First-principles data

With r2SCAN+U, we obtain for orthorhombic BaNiF5 (space group P212121) a minimum Ni–F interatomic distance of 1.79 angstrom and a minimum Ba–F interatomic distance of 2.64 angstrom.